Q: What does r²SCAN+rVV10 give for TiTa2Se6 (space group C2/m)?
A: The field gradient Vzz (Ti) is -3.18 ×10²¹ V/m², the field gradient's asymmetry (Ti) is 0.19, the quadrupole coupling size (Ti) is 19.0 MHz, the highest NQR line (Ti) is 4.05 MHz, the field gradient Vzz (Ta) is -16.4 ×10²¹ V/m² and the field gradient's asymmetry (Ta) is 0.07.